DFT results

amorphous Na2Si2O5, one H2O molecule, at one cell's lowest site, centred 1.42 Å from the nearest atom of the undisturbed glass, closest contact H to O 1.56 Å, at rest by r2SCAN+rVV10 (remark: a learned potential made the glass; bonds of the glass change; for the intact gas, which may also react with the glass) => 7th highest harmonic vibrational wavenumber of the guest in the rigid glass 310 cm-1, 8th highest harmonic vibrational wavenumber of the guest in the rigid glass 270 cm-1, 9th highest harmonic vibrational wavenumber of the guest in the rigid glass 240 cm-1
amorphous MgSiO3 network, one H2O molecule, at one cell's bottleneck, in a ring of 1 Mg, 5 Si and 6 O atoms, centred 1.23 Å from the nearest atom of the undisturbed glass, closest contact H to O 1.51 Å, at the transition state by r2SCAN+rVV10 (remark: a learned potential made the glass; bonds of the glass change; for the intact gas, which may also react with the glass; one of the path's saddles is unconfirmed, so the barrier may be too low; a lower path may be missing) => 7th highest harmonic vibrational wavenumber of the guest in the rigid glass 470 cm-1, 8th highest harmonic vibrational wavenumber of the guest in the rigid glass 460 cm-1
amorphous GeSe network, one H2O molecule, transition-state structure in one cell's limiting constriction, whose centre lies 1.66 Å from the nearest atom of the undistorted network, shortest contact 2.19 Å from guest H to host Se by r2SCAN+rVV10 (remark: a learned potential made the glass; a lower path may be missing) => 7th highest harmonic vibrational wavenumber of the guest in the rigid glass 270 cm-1, 8th highest harmonic vibrational wavenumber of the guest in the rigid glass 190 cm-1
amorphous Y2Si2O7 network, one H2O molecule, at rest in the lowest-energy site of one cell, centered 2.37 Å from the nearest atom of the pristine glass, shortest contact H–O 1.75 Å by r2SCAN+rVV10 (remark: a learned potential made the glass; for the intact gas, which may also react with the glass) => 7th highest harmonic vibrational wavenumber of the guest in the rigid glass 390 cm-1, 8th highest harmonic vibrational wavenumber of the guest in the rigid glass 250 cm-1, 9th highest harmonic vibrational wavenumber of the guest in the rigid glass 160 cm-1
SiO2 (amorphous, Si:OH = 6:1, model formula Si36O75H6), one NO molecule, at rest in the lowest-energy site of one cell, centered 3 Å from the nearest atom of the pristine glass, shortest contact N–O 3.00 Å by r2SCAN+rVV10 (remark: the glass is a bond-switching model; the search can miss sites where the gas takes an electron or reacts) => highest harmonic vibrational wavenumber of the guest in the rigid glass 1990 cm-1, 2nd highest harmonic frequency of the guest (host atoms fixed) 160 cm-1, 3rd highest harmonic normal-mode frequency of the gas species with the glass network fixed 130 cm-1, 4th highest harmonic vibrational wavenumber of the guest in the rigid glass 100 cm-1, 5th highest harmonic vibrational wavenumber of the guest in the rigid glass 80 cm-1, 6th highest harmonic vibrational wavenumber of the guest in the rigid glass 60 cm-1
amorphous TiSi2O6 network, one Kr atom, at one cell's bottleneck, in a ring of 2 Ti, 4 Si and 6 O atoms, centred 1.86 Å from the nearest atom of the undisturbed glass, closest contact Kr to O 2.73 Å, at the transition state by r2SCAN+rVV10 (remark: a learned potential made the glass) => highest harmonic vibrational wavenumber of the guest in the rigid glass 200 cm-1, 2nd highest harmonic frequency of the guest (host atoms fixed) 160 cm-1
amorphous As2Se3 network, one N2 molecule, at rest in the lowest-energy site of one cell, centered 2.8 Å from the nearest atom of the pristine glass, shortest contact N–As 3.12 Å by r2SCAN+rVV10 (remark: a learned potential made the glass) => highest harmonic vibrational wavenumber of the guest in the rigid glass 2460 cm-1, 2nd highest harmonic frequency of the guest (host atoms fixed) 140 cm-1, 3rd highest harmonic normal-mode frequency of the gas species with the glass network fixed 120 cm-1, 4th highest harmonic vibrational wavenumber of the guest in the rigid glass 90 cm-1, 5th highest harmonic vibrational wavenumber of the guest in the rigid glass 80 cm-1, 6th highest harmonic vibrational wavenumber of the guest in the rigid glass 60 cm-1
borosilicate glass with a 4:15 molar ratio of boron to silicon (model composition Si30B8O72), one He atom, at rest in the lowest-energy site of one cell, centered 2.92 Å from the nearest atom of the pristine glass, shortest contact He–O 2.93 Å by r2SCAN+rVV10 (remark: the glass is a bond-switching model) => highest harmonic vibrational wavenumber of the guest in the rigid glass 160 cm-1, 2nd highest harmonic frequency of the guest (host atoms fixed) 100 cm-1
SiO2 in a low-density amorphous state, one NO molecule, at rest in the lowest-energy site of one cell, centered 3.03 Å from the nearest atom of the pristine glass, shortest contact N–O 2.90 Å by r2SCAN+rVV10 (remark: the glass is a bond-switching model; the search can miss sites where the gas takes an electron or reacts) => highest harmonic vibrational wavenumber of the guest in the rigid glass 1990 cm-1, 2nd highest harmonic frequency of the guest (host atoms fixed) 130 cm-1, 3rd highest harmonic normal-mode frequency of the gas species with the glass network fixed 100 cm-1, 4th highest harmonic vibrational wavenumber of the guest in the rigid glass 80 cm-1, 5th highest harmonic vibrational wavenumber of the guest in the rigid glass 70 cm-1, 6th highest harmonic vibrational wavenumber of the guest in the rigid glass 40 cm-1
amorphous SnO2, one H2 molecule, at one cell's lowest site, centred 1.55 Å from the nearest atom of the undisturbed glass, closest contact H to O 2.14 Å, at rest by r2SCAN+rVV10 (remark: a learned potential made the glass; bonds of the glass change; for the intact gas, which may also react with the glass) => highest harmonic vibrational wavenumber of the guest in the rigid glass 4050 cm-1, 2nd highest harmonic frequency of the guest (host atoms fixed) 900 cm-1, 3rd highest harmonic normal-mode frequency of the gas species with the glass network fixed 730 cm-1, 4th highest harmonic vibrational wavenumber of the guest in the rigid glass 540 cm-1, 5th highest harmonic vibrational wavenumber of the guest in the rigid glass 390 cm-1, 6th highest harmonic vibrational wavenumber of the guest in the rigid glass 300 cm-1
amorphous LaAlO3 network, one He atom, at one cell's bottleneck, in a ring of 2 Al, 2 La and 4 O atoms, centred 1.79 Å from the nearest atom of the undisturbed glass, closest contact He to O 2.08 Å, at the transition state by r2SCAN+rVV10 (remark: a learned potential made the glass) => highest harmonic vibrational wavenumber of the guest in the rigid glass 720 cm-1, 2nd highest harmonic frequency of the guest (host atoms fixed) 340 cm-1
amorphous CaMgSi2O6, one He atom, at one cell's lowest site, centred 2.39 Å from the nearest atom of the undisturbed glass, closest contact He to Ca 2.43 Å, at rest by r2SCAN+rVV10 (remark: a learned potential made the glass) => highest harmonic vibrational wavenumber of the guest in the rigid glass 310 cm-1, 2nd highest harmonic frequency of the guest (host atoms fixed) 260 cm-1, 3rd highest harmonic normal-mode frequency of the gas species with the glass network fixed 140 cm-1
amorphous Si40O70 cell representing SiOₓ at x = 1.75, one HF molecule, at one cell's bottleneck, in a ring of 8 Si and 7 O atoms, centred 2.09 Å from the nearest atom of the undisturbed glass, closest contact H to O 1.57 Å, at the transition state by r2SCAN+rVV10 (remark: the glass is a bond-switching model; one of the path's saddles is unconfirmed, so the barrier may be too low) => highest harmonic vibrational wavenumber of the guest in the rigid glass 3430 cm-1, 2nd highest harmonic frequency of the guest (host atoms fixed) 860 cm-1, 3rd highest harmonic normal-mode frequency of the gas species with the glass network fixed 650 cm-1, 4th highest harmonic vibrational wavenumber of the guest in the rigid glass 330 cm-1, 5th highest harmonic vibrational wavenumber of the guest in the rigid glass 180 cm-1
amorphous ZrSiO4 network, one Kr atom, at one cell's bottleneck, in a ring of 1 Zr, 6 Si and 7 O atoms, centred 1.67 Å from the nearest atom of the undisturbed glass, closest contact Kr to O 2.67 Å, at the transition state by r2SCAN+rVV10 (remark: a learned potential made the glass) => highest harmonic vibrational wavenumber of the guest in the rigid glass 230 cm-1, 2nd highest harmonic frequency of the guest (host atoms fixed) 170 cm-1
amorphous WO3 network, one H2 molecule, at rest in the lowest-energy site of one cell, centered 2.9 Å from the nearest atom of the pristine glass, shortest contact H–O 2.67 Å by r2SCAN+rVV10 (remark: a learned potential made the glass; its cells are open ones, with large voids; a structure isn't fully relaxed) => highest harmonic vibrational wavenumber of the guest in the rigid glass 4350 cm-1, 2nd highest harmonic frequency of the guest (host atoms fixed) 320 cm-1, 3rd highest harmonic normal-mode frequency of the gas species with the glass network fixed 270 cm-1, 4th highest harmonic vibrational wavenumber of the guest in the rigid glass 210 cm-1, 5th highest harmonic vibrational wavenumber of the guest in the rigid glass 190 cm-1, 6th highest harmonic vibrational wavenumber of the guest in the rigid glass 180 cm-1